Calculated properties

With PBEsol on r²SCAN+rVV10 geometries, we obtain for a free-standing (001) slab of polar orthorhombic (Pca21) Hf₀.₅Zr₀.₅O₂ with 6 cation layers (polar axis c, Hf and Zr in alternate planes, with 2 × (OH⁻ added on the positive face and H⁺ added on the negative face) per 26 Å² cell, faces named by its polarization as cut) (remark: not checked against measurements; the film left that phase as it relaxed, and what it became depends on the search; rough, as the bare film leaves this phase) an E(products) − E(reactants) per pair of charges put on the faces when the bare slab takes up H₂O of -2.212 eV.
Calculations on a free-standing (101) slab of polar orthorhombic (Pca21) ZrO₂ with 12 cation layers (c as polar axis, F⁻ bound to the positive polar surface and F on O sites of the negative one, areal density 1 per 37 Å² each) with LDA on r²SCAN+rVV10 geometries (remark: not checked against measurements; rough, as the bare film leaves this phase) yield a ΔE per added surface charge pair vs. the bare slab (HF consumed, H₂O released, ΔE < 0 is favorable) of -3.671 eV.
With r²SCAN on r²SCAN+rVV10 geometries, we obtain for a free-standing (011) film of 8 cation layers cut from polar orthorhombic (Pca21) HfO2 (polar axis c, with 1 × (O replaced by 2 F) on each face per 37 Å² cell) (remark: not checked against measurements; includes the effect of the field from its faces' net charge; it may have no barrier to the lower form; rough, as the bare film leaves this phase; only metastable) a reaction energy relative to the bare film per O replaced by 2 F, consuming HF and releasing H₂O (negative if favorable) of -2.167 eV.